Simulation summary

At the r2SCAN level, KVB2O6 in Cmc2_1, #36 shows a net magnetic moment of 0.0 μB/atom.

According to r2SCAN, PtGeTe in P2_13, #198 has a volume of 21 Å³/atom.